Computed values

amorphous indium gallium zinc oxide with an atomic ratio of In:Ga:Zn = 3:2:1, O atom (bonded to 3 In; 3.03 Å from the defect) at an O vacancy (charge 0; the missing O was bonded to 2 In, 1 Ga and 1 Zn; nearest metals In at 1.7 Å, Ga at 1.8 Å, Zn at 2.2 Å, In at 2.4 Å and In at 3.4 Å) / LAK on r2SCAN geometries (remark: such values missed their lab check; a learned potential made the glass) / electric quadrupole coupling constant C_Q of the O-17 nucleus 4.52 MHz
amorphous Ga-Zn oxide (Ga:Zn = 5:1), O atom (bonded to 3 Ga at 1.83 to 1.93 Å), defect-free, quenched sample 4 / r2SCAN meta-GGA (remark: such values missed their lab check; a learned potential made the glass) / electric quadrupole coupling constant C_Q of the O-17 nucleus 4.48 MHz / ηQ 0.66
amorphous In-Ga oxide (In:Ga = 2:1), O atom (bonded to 2 In and 2 Ga at 1.93 to 2.22 Å), defect-free, quenched sample 3 / r2SCAN meta-GGA (remark: such values missed their lab check; a learned potential made the glass) / electric quadrupole coupling constant C_Q of the O-17 nucleus -2.31 MHz / ηQ 0.46
amorphous ternary oxide containing gallium and zinc in a mole ratio of 2 to 1, O atom (bonded to 2 Ga and 1 Zn; 3.23 Å from the defect) at an O vacancy (charge 0; the missing O was bonded to 2 Ga and 1 Zn; nearest metals Zn at 1.5 Å, Ga at 1.6 Å, Ga at 1.8 Å, Ga at 3.1 Å and Ga at 3.3 Å) / r2SCAN meta-GGA (remark: such values missed their lab check; a learned potential made the glass) / electric quadrupole coupling constant C_Q of the O-17 nucleus 5.03 MHz / ηQ 0.72